{"compound": "N grain boundary diffusion along the Σ9 (221)[1-10] symmetric tilt boundary in fcc Cu", "method": "PBEsol", "remark": "the same calculation in r2SCAN missed its lab check", "solute segregation energy from the preferred site in bulk copper (negative for binding) [eV]": -0.61}
{"compound": "N2H4* + F* → NH2NH* + HF* over Mo(321) at an F precoverage of 10.8 per nm²", "system": "1.11 nm² cell", "method": "optB88-vdW//rev-vdW-DF2", "remark": "not checked against measurements; the layer rearranges into a higher form than its reference, and a lower one may exist", "ΔrE for separately adsorbed species [eV]": 0.44}
{"compound": "Ni (nickel)", "space_group": "Fm-3m", "system": "S trapped at a vacancy, ferromagnetic, vacancies in equilibrium, under 1 bar of S2, if no compound forms", "method": "RPBE", "remark": "not checked against measurements", "log10 of the sulfur solubility (atoms per host atom) at 100 °C": -5.4, "log10 of the sulfur solubility (atoms per host atom) at 400 °C": -4.3, "log10 of the sulfur solubility (atoms per host atom) at 800 °C": -3.7}
{"compound": "zincblende indium phosphide", "space_group": "F-43m", "system": "Ti substituting for In (Ti_In), net spin 0 μB at charge +1 and 1 μB at charge 0", "method": "HSE06 + one-dimensional multiphonon theory", "remark": "depends on where the coupling is taken; such values missed their lab check badly, and real capture can be far faster", "σp (direct multiphonon, 300 K, q = 0) [cm²]": 2.8e-21, "σp (direct multiphonon, 150 K, q = 0) [cm²]": 4.9e-22, "σp (direct multiphonon, 450 K, q = 0) [cm²]": 8.9e-21, "nonradiative hole capture coefficient at 300 K, direct multiphonon emission, for a centre initially in charge state 0 [cm³/s]": 4e-14, "activation energy of the hole capture cross section near 300 K for charge state 0 [eV]": 0.08}
{"compound": "amorphous Ga-Zn oxide (Ga:Zn = 1:1)", "system": "Ga atom (bonded to 4 O at 1.81 to 1.89 Å), defect-free, quenched sample 8", "method": "HSE06 on r2SCAN geometries", "remark": "such values missed their lab check; a learned potential made the glass", "⁷¹Ga quadrupolar coupling constant C_Q [MHz]": 15.7}
{"compound": "isolated W adatom on Ta(110) with 25% Zr in the top layer", "method": "PBEsol", "remark": "not checked against measurements; the added element's arrangement is assumed", "hopping diffusion barrier E_hop along the lowest-barrier direction [eV]": 1.605, "E_exch, barrier for swapping with a top-layer atom [eV]": 2.162}
{"compound": "bare W(100) slab", "system": "one impact of a neutral 25 eV He atom, incident along the normal, on a line that passes 1.45 Å from W at the top and 1.70 Å from W at the top, slab at 0 K, depths below the host's highest atom, negative above it", "method": "r2SCAN molecular dynamics", "remark": "one trajectory, not a mean", "ΔPE at 13.1 fs [eV]": 19.34, "ΔPE at 31.6 fs [eV]": 10.77, "ΔPE at 49.7 fs [eV]": 11.45, "ΔPE at 67.6 fs [eV]": 11.16, "ΔPE at 82.5 fs [eV]": 6.39, "ΔPE at 126.7 fs [eV]": 4.65}
{"compound": "Ti3SiC2 (titanium silicon carbide)", "space_group": "P63/mmc", "system": "Ir substituting for Ti (Ir_Ti), the lowest of the inequivalent sites", "method": "RPBE on r2SCAN geometries", "remark": "not checked against measurements", "Ir impurity formation energy, referenced to bulk Ir and bulk Ti [eV]": 2.11}
{"compound": "bond cleavage in adsorbed MoO2I yielding MoO2* + I* on the Mo/Si termination of tetragonal MoSi2(110)", "method": "rev-vdW-DF2", "remark": "this method missed its lab check; the saddle has no imaginary mode on a rigid slab", "activation energy from the adsorbed reactant [eV]": 0.47}
{"compound": "Ta3N5", "space_group": "Cmcm", "system": "Re on Ta's site, on the 8f site with 6 N neighbours at a mean 2.09 Å", "method": "DD-RSH-CAM", "minimum Re–N interatomic distance in charge state -1 [Å]": 2.01, "Re displacement from the ideal lattice site, charge state -1 [Å]": 0.06}
{"compound": "zincblende gallium arsenide", "system": "vanadium substituting for Ga, charge -1, spin 3/2, about C3v symmetry, nucleus: As with 3 Ga at 2.42 Å and 1 V at 2.50 Å, 2.5 Å from the atom with the most spin", "method": "PBEsol on HSE06 geometries", "remark": "the isotropic part lacks core polarization; in a test radical the isotropic part was over 25% off the all-electron value", "Fermi contact hyperfine constant of ⁷⁵As [MHz]": -27.8, "axial component T of the As-75 hyperfine tensor (A∥ = a_iso + 2T) [MHz]": -2.84}
{"compound": "the reaction Al(CH3)2Cl* → Al(CH3)2* + Cl* on Al/Ir-terminated IrAl(110) precovered with 9.8 F per nm²", "system": "1.02 nm² cell", "method": "RPBE//rev-vdW-DF2", "remark": "the layer has a lower arrangement that the search missed; the saddle has no imaginary mode on a rigid slab; the surface itself rearranges; the layer rearranges into a higher form than its reference, and a lower one may exist; the search may have missed a lower arrangement of the layer; may include a further rebuilding of the surface; it binds differently on the clean surface; the clean surface's value is doubtful", "difference in gas-referenced transition-state energy between the covered and clean surfaces (covered − clean) [eV]": -0.56}
{"compound": "amorphous In-Zn-O with In:Zn = 5:1", "system": "O atom (of a hydroxyl; neighbours In at 2.26 Å (which has 6 O), In at 2.30 Å (5 O), In at 2.33 Å (6 O); H at 1.007 Å; 1.01 Å from the defect) at interstitial H (charge +1; as a hydroxyl; nearest metals In at 2.6 Å, In at 2.7 Å, In at 2.8 Å, In at 2.9 Å and In at 3.0 Å)", "method": "r2SCAN", "remark": "such values missed their lab check; a learned potential made the glass; the sign means little, as η is near 1", "¹⁷O quadrupolar coupling constant C_Q [MHz]": -2.82, "electric-field-gradient (EFG) asymmetry η": 0.91}
{"compound": "gaseous NbCl4(NEtMe)", "system": "name: tetrachloro(ethylmethylamido)niobium", "method": "G0W0@ωB97X-D3(BJ)//ωB97X-D3(BJ)", "remark": "not checked against measurements", "binding energy of occupied level 19, counted from the highest, with levels of like energy grouped [eV]": 24.2, "binding energy of occupied level 20, counted from the highest, with levels of like energy grouped [eV]": 24.3, "binding energy of occupied level 21, counted from the highest, with levels of like energy grouped [eV]": 24.7, "binding energy of occupied level 22, counted from the highest, with levels of like energy grouped [eV]": 24.8, "binding energy of occupied level 23, counted from the highest, with levels of like energy grouped [eV]": 28.7}
{"compound": "theta-alumina", "system": "oxygen divacancy (V_O–V_O), charge -1, spin 1/2, on the O site with 3 Al at a mean 1.83 Å and the O site with 3 Al at a mean 1.79 Å, about C1 symmetry", "method": "DD-PBE0 on HSE06 geometries", "integrated spin density summed over all Al sites [electrons]": 0.72, "integrated spin density summed over all O sites [electrons]": 0.28}
{"compound": "a Si vacancy near the interface of pseudomorphic Si on Si0.75Ge0.25(001)", "system": "7.4 Å into the Si from interface 1, at a site bonded to 4 Si", "method": "HSE06", "remark": "one site in one model; one charge is only metastable; this method missed its lab check", "vertical trap level above EV of Si0.75Ge0.25, charge state +2 → +1 [eV]": -0.04, "E_relax after vertical transition (+2 → +1) [eV]": 0.09, "vertical trap level above EV of Si0.75Ge0.25, charge state +1 → +2 [eV]": -0.21, "E_relax after vertical transition (+1 → +2) [eV]": 0.08, "ΔQ (+2/+1) [amu^½ Å]": 1.7}
{"compound": "sublimation Zr2(C7H17N2O)2(OEt)6(s) → Zr2(C7H17N2O)2(OEt)6(g) (C7H17N2O has SMILES CN(C)CC([O-])CN(C)C)", "system": "molecular crystal, space group P-1, 2 formula units per primitive cell, hypothetical packing copied from the Ti analogue, an ordered model of a disordered crystal", "method": "rev-vdW-DF2", "remark": "this method missed its lab check on differences between like compounds; this functional's sublimation energies depend on the pseudopotentials", "static sublimation energy without vibrational contributions [kJ/mol]": 194.9, "heat of sublimation at 298 K (approximated as static energy − 2RT) [kJ/mol]": 189.9, "E_coh (relative to isolated molecules at the in-crystal geometry) [kJ/mol]": 206.2, "negative of the intramolecular strain energy in the crystal [kJ/mol]": -11.3}
{"compound": "reaction 5 TiCpCl3(g) + 7 SiH3CH3(g) → Ti5Si3(s) + 5 CpH(g) + 7/2 C2H4(g) + 4 SiH3Cl(g) + 11 HCl(g)", "method": "RPBE//rev-vdW-DF2", "remark": "this method missed its lab check, putting depositions too far uphill", "electronic energy change of the reaction, ΔE [eV]": 19.48, "free energy of reaction, ΔGr, at 200 °C and a partial pressure of 1 bar for each gas [eV]": 11.62, "free energy of reaction, ΔGr, at 300 °C and a partial pressure of 1 bar for each gas [eV]": 10.13, "free energy of reaction, ΔGr, at 400 °C and a partial pressure of 1 bar for each gas [eV]": 8.65}
{"compound": "non-crystalline In–Ga–Zn oxide with [In]:[Ga]:[Zn] = 2:3:1", "system": "In atom (bonded to 5 O at 2.06 to 2.62 Å), defect-free, quenched sample 3", "method": "HSE06 on r2SCAN geometries", "remark": "such values missed their lab check, which had only other elements; a learned potential made the glass", "¹¹⁵In NMR quadrupolar coupling parameter C_Q [MHz]": 551}
{"compound": "bare β-Ga2O3(010) slab", "system": "etch step CHF3(g) → CF2 (near the surface, with no covalent bond to it) + F (on 2 Ga) + H (on 1 O) (CHF3 breaking its C-F bond), 1.37 nm² cell", "method": "rev-vdW-DF2//r2SCAN+rVV10", "remark": "not checked against measurements; the surface is metastable, as it has a lower form", "energy change on adsorption of the intact reactant (negative if bound) [eV]": -0.51, "E_rxn (product minus isolated reactants) [eV]": -0.03}
{"compound": "ZnTe", "space_group": "F-43m", "system": "Sb on Te's site, charge -1", "method": "r2SCAN", "Sb self-force constant (same in all directions) [eV/Å²]": 10.5}
{"compound": "amorphous In-Ga-O with In:Ga = 1:1", "system": "O atom (bonded to 1 In and 3 Ga; 2.51 Å from the defect) at an O vacancy holding two H (charge 0; as two H on metals; the missing O was bonded to 2 In and 2 Ga; nearest metals Ga at 2.2 Å, Ga at 2.2 Å, In at 2.3 Å, In at 2.8 Å and In at 3.4 Å)", "method": "r2SCAN", "remark": "such values missed their lab check; a learned potential made the glass", "¹⁷O quadrupolar coupling constant C_Q [MHz]": 2.32, "electric-field-gradient (EFG) asymmetry η": 0.25}
{"compound": "amorphous In-Ga oxide (In:Ga = 1:5)", "system": "O atom (bonded to 2 In and 1 Ga; 3.31 Å from the defect) at an O vacancy holding two H (charge +2; as one H on metal and a hydroxyl; the missing O was bonded to 3 Ga; nearest metals Ga at 1.9 Å, Ga at 2.2 Å, Ga at 2.3 Å, In at 3.5 Å and Ga at 3.7 Å)", "method": "HSE06 on r2SCAN geometries", "remark": "such values missed their lab check; a learned potential made the glass", "¹⁷O quadrupolar coupling constant C_Q [MHz]": 4.65}
{"compound": "single Cr atom adsorbed at the B step edge (triangular microfacet) of Ag(111)", "method": "r2SCAN+rVV10", "remark": "this method missed its lab check on barriers", "hop barrier on the terrace at the top of the step [eV]": 0.037, "step-edge diffusion barrier (hopping along the step's foot) [eV]": 0.251, "step-descent barrier by hopping, from the upper step edge [eV]": 0.417, "Ehrlich–Schwoebel barrier for hopping (step-descent saddle energy minus terrace saddle energy) [eV]": 0.399, "step-descent barrier by exchange, from the upper step edge [eV]": 0.157, "Ehrlich–Schwoebel barrier for exchange (step-descent saddle energy minus terrace saddle energy) [eV]": 0.139}